DFT results

| compound | case | method | remark | result |
|---|---|---|---|---|
| amorphous In-Ga-Zn oxide (In:Ga:Zn = 2:1:2) | Zn atom (bonded to 4 O at 1.90 to 2.08 Å) (the lower in coupling of 2 such), defect-free, quenched sample 4 | LAK on r2SCAN geometries | such values missed their lab check; a learned potential made the glass; the sign means little, as η is near 1 | ⁶⁷Zn quadrupole coupling constant (C_Q) 25.2 MHz |
| amorphous In-Ga-Zn oxide (In:Ga:Zn = 5:1:3) | Zn atom (neighbours O at 1.90, 1.94, 1.99 and 2.02 Å; nearest metal Zn at 2.95 Å; 2.53 Å from the defect) at interstitial H (charge +1; as a hydroxyl; nearest metals Ga at 2.4 Å, Zn at 2.5 Å, Zn at 2.6 Å, Zn at 3.1 Å and Ga at 3.2 Å) | r²SCAN | such values missed their lab check; a learned potential made the glass; includes a lasting rearrangement of the glass; the sign means little, as η is near 1 | ⁶⁷Zn quadrupole coupling constant (C_Q) -18.5 MHz; quadrupolar asymmetry 0.98 |
| amorphous 3:1:1 indium-gallium-zinc oxide | Zn atom (neighbours O at 1.88, 1.93 and 2.00 Å; nearest metal In at 3.00 Å; 2.36 Å from the defect) at an O vacancy (charge +2; the missing O was bonded to 2 In and 2 Zn; nearest metals In at 2.2 Å, In at 2.3 Å, Zn at 2.4 Å, Zn at 2.8 Å and Zn at 3.0 Å) | HSE06 on r2SCAN geometries | such values missed their lab check; a learned potential made the glass | ⁶⁷Zn quadrupole coupling constant (C_Q) 47.8 MHz; quadrupolar asymmetry 0.71 |
| amorphous InGaZnO4 cooled from the melt at 3 K/ps | Zn atom (neighbours O at 1.90, 1.93 and 1.96 Å; H at 1.73 Å; nearest metal In at 3.04 Å; 1.73 Å from the defect) at interstitial H (charge -1; as H on metal; nearest metals Zn at 1.7 Å, In at 1.8 Å, In at 2.8 Å, Ga at 3.3 Å and Zn at 3.5 Å) | LAK on r2SCAN geometries | such values missed their lab check; a learned potential made the glass; usually not the lowest form at this charge; the sign means little, as η is near 1 | ⁶⁷Zn quadrupole coupling constant (C_Q) 22.3 MHz; quadrupolar asymmetry 0.90 |
| a-InZnO (In:Zn = 1:5) | Zn atom (bonded to 5 O; 3.85 Å from the defect) at an O vacancy (charge +2; the missing O was bonded to 3 In and 2 Zn; nearest metals In at 2.5 Å, In at 2.5 Å, Zn at 2.5 Å, In at 2.6 Å and Zn at 2.7 Å) | r²SCAN | such values missed their lab check; a learned potential made the glass | ⁶⁷Zn quadrupole coupling constant (C_Q) 28.1 MHz; quadrupolar asymmetry 0.71 |
| amorphous In-Zn oxide (In:Zn = 2:1) | Zn atom (bonded to 4 O; 3.04 Å from the defect) at interstitial H (charge -1; as H on metal; nearest metals Zn at 1.7 Å, In at 1.8 Å, Zn at 3.0 Å, In at 3.2 Å and In at 3.3 Å) | HSE06 on r2SCAN geometries | such values missed their lab check; a learned potential made the glass; usually not the lowest form at this charge; the sign means little, as η is near 1 | ⁶⁷Zn quadrupole coupling constant (C_Q) 25.5 MHz |
| amorphous In-Ga-Zn oxide (In:Ga:Zn = 4:2:3) | Zn atom (bonded to 3 O; to 4 O without the defect; 1.73 Å from the defect) at an O vacancy holding one H (charge -1; as H on metal; the missing O was bonded to 2 In and 2 Ga; nearest metals In at 1.5 Å, Zn at 1.7 Å, In at 2.3 Å, Ga at 2.8 Å and Ga at 3.7 Å) | HSE06 on r2SCAN geometries | such values missed their lab check; a learned potential made the glass; metals trap two of the electrons, and in HSE06 such forms are almost never as stable as charge +1; the sign means little, as η is near 1 | ⁶⁷Zn quadrupole coupling constant (C_Q) 20.8 MHz |
| a-InZnO (In:Zn = 1:1) | Zn atom (bonded to 4 O; 3.50 Å from the defect) at an O vacancy (charge 0; the missing O was bonded to 3 In; nearest metals In at 1.8 Å, In at 1.9 Å, In at 2.7 Å, Zn at 3.0 Å and Zn at 3.3 Å) | LAK on r2SCAN geometries | such values missed their lab check; a learned potential made the glass | ⁶⁷Zn quadrupole coupling constant (C_Q) 28.7 MHz |
| amorphous In-Ga-Zn oxide (In:Ga:Zn = 1:1:4) | Zn atom (bonded to 4 O at 1.90 to 2.10 Å) (the higher in coupling of 2 such), defect-free, quenched sample 2 | r2SCAN with semicore states | such values missed their lab check; a learned potential made the glass | ⁶⁷Zn quadrupole coupling constant (C_Q) 30.7 MHz |
| a-GaZnO (Ga:Zn = 1:2) | Zn atom (bonded to 4 O; 3.97 Å from the defect) at an O vacancy (charge 0; the missing O was bonded to 2 Ga and 1 Zn; nearest metals Ga at 1.5 Å, Ga at 1.6 Å, Zn at 2.0 Å, Zn at 2.7 Å and Zn at 3.6 Å) | LAK on r2SCAN geometries | such values missed their lab check; a learned potential made the glass | ⁶⁷Zn quadrupole coupling constant (C_Q) 23.6 MHz |
| amorphous In-Zn oxide (In:Zn = 1:2) | Zn atom (neighbours O at 1.91, 1.92 and 1.96 Å; H at 1.78 Å; nearest metal In at 2.97 Å; 1.78 Å from the defect) at an O vacancy holding two H (charge 0; as two H on metals; the missing O was bonded to 2 In and 2 Zn; nearest metals Zn at 1.9 Å, In at 2.1 Å, In at 2.2 Å, Zn at 3.0 Å and Zn at 3.3 Å) | HSE06 on r2SCAN geometries | such values missed their lab check; a learned potential made the glass | ⁶⁷Zn quadrupole coupling constant (C_Q) 23.0 MHz; quadrupolar asymmetry 0.69 |
| amorphous In-Ga-Zn oxide (In:Ga:Zn = 2:1:3) | Zn atom (neighbours O at 1.90, 1.98 and 2.15 Å; H at 1.62 Å; nearest metal Ga at 2.63 Å; 1.62 Å from the defect) at an O vacancy holding one H (charge -1; as H on metal; the missing O was bonded to 2 In, 1 Ga and 1 Zn; nearest metals In at 2.1 Å, Zn at 2.1 Å, Ga at 2.1 Å, In at 2.2 Å and Zn at 3.3 Å) | LAK on r2SCAN geometries | such values missed their lab check; a learned potential made the glass; metals trap two of the electrons, and in HSE06 such forms are almost never as stable as charge +1; includes a lasting rearrangement of the glass | ⁶⁷Zn quadrupole coupling constant (C_Q) 27.3 MHz; quadrupolar asymmetry 0.49 |
| amorphous In-Ga-Zn oxide (In:Ga:Zn = 1:3:2) | Zn atom (bonded to 5 O at 1.91 to 2.22 Å), defect-free, quenched sample 3 | LAK on r2SCAN geometries | such values missed their lab check; a learned potential made the glass | ⁶⁷Zn quadrupole coupling constant (C_Q) -16.9 MHz |
| amorphous 5:1:6 indium-gallium-zinc oxide | Zn atom (bonded to 3 O; 3.23 Å from the defect) at an O vacancy (charge 0; the missing O was bonded to 1 In, 1 Ga and 1 Zn; nearest metals Ga at 1.5 Å, Zn at 1.7 Å, In at 2.4 Å, Zn at 3.2 Å and In at 3.7 Å) | LAK on r2SCAN geometries | such values missed their lab check; a learned potential made the glass | ⁶⁷Zn quadrupole coupling constant (C_Q) 52.3 MHz |
| a-GaZnO (Ga:Zn = 1:5) | Zn atom (bonded to 4 O at 1.94 to 2.07 Å), defect-free, melt-quenched sample 1 | r²SCAN | such values missed their lab check; a learned potential made the glass | ⁶⁷Zn quadrupole coupling constant (C_Q) -16.5 MHz; quadrupolar asymmetry 0.76 |
| amorphous In-Ga-Zn oxide (In:Ga:Zn = 3:1:2) | Zn atom (bonded to 4 O; 2.30 Å from the defect) at interstitial H (charge -1; as a hydroxyl; nearest metals Zn at 2.3 Å, Zn at 2.5 Å, In at 2.8 Å, In at 2.8 Å and Zn at 2.9 Å) | LAK on r2SCAN geometries | such values missed their lab check; a learned potential made the glass; it may ionize in a larger cell; metals trap two of the electrons, and in HSE06 such forms are almost never as stable as charge +1 | ⁶⁷Zn quadrupole coupling constant (C_Q) 18.4 MHz |
| amorphous In-Ga-Zn oxide (In:Ga:Zn = 2:2:1) | Zn atom (bonded to 4 O at 1.91 to 2.06 Å), defect-free, quenched sample 5 | LAK on r2SCAN geometries | such values missed their lab check; a learned potential made the glass | ⁶⁷Zn quadrupole coupling constant (C_Q) 15.2 MHz |
| a-GaZnO (Ga:Zn = 1:1) | Zn atom (bonded to 4 O; 3.65 Å from the defect) at an O vacancy holding one H (charge +1; as H on metal; the missing O was bonded to 2 Ga and 2 Zn; nearest metals Zn at 1.8 Å, Zn at 2.0 Å, Ga at 2.5 Å, Zn at 3.0 Å and Ga at 3.0 Å) | HSE06 on r2SCAN geometries | such values missed their lab check; a learned potential made the glass | ⁶⁷Zn quadrupole coupling constant (C_Q) -21.4 MHz |
| amorphous 2:1:1 indium-gallium-zinc oxide | Zn atom (bonded to 4 O at 1.89 to 2.16 Å), defect-free, melt-quenched sample 1 | HSE06 on r2SCAN geometries | such values missed their lab check; a learned potential made the glass | ⁶⁷Zn quadrupole coupling constant (C_Q) 48.3 MHz |
| a-InZnO (In:Zn = 1:3) | Zn atom (neighbours O at 1.93, 1.93 and 2.03 Å; H at 1.60 Å; nearest metal Zn at 2.62 Å; 1.6 Å from the defect) at an O vacancy holding one H (charge +1; as H on metal; the missing O was bonded to 2 In and 2 Zn; nearest metals Zn at 1.8 Å, Zn at 2.3 Å, In at 2.5 Å, In at 2.6 Å and Zn at 2.8 Å) | r²SCAN | such values missed their lab check; a learned potential made the glass | ⁶⁷Zn quadrupole coupling constant (C_Q) 15.2 MHz; quadrupolar asymmetry 0.78 |
| amorphous In-Ga-Zn oxide (In:Ga:Zn = 1:2:1) | Zn atom (bonded to 5 O; 2.50 Å from the defect) at interstitial H (charge +1; as a hydroxyl; nearest metals Zn at 2.4 Å, Zn at 2.5 Å, Zn at 2.7 Å, Ga at 3.1 Å and Ga at 3.1 Å) | HSE06 on r2SCAN geometries | such values missed their lab check; a learned potential made the glass | ⁶⁷Zn quadrupole coupling constant (C_Q) 14.3 MHz |
| amorphous 1:1:2 indium-gallium-zinc oxide | Zn atom (bonded to 4 O; 2.54 Å from the defect) at interstitial H (charge +1; as a hydroxyl; nearest metals Ga at 2.3 Å, Zn at 2.4 Å, Zn at 2.5 Å, Zn at 2.6 Å and In at 3.1 Å) | LAK on r2SCAN geometries | such values missed their lab check; a learned potential made the glass; the sign means little, as η is near 1 | ⁶⁷Zn quadrupole coupling constant (C_Q) -26.6 MHz |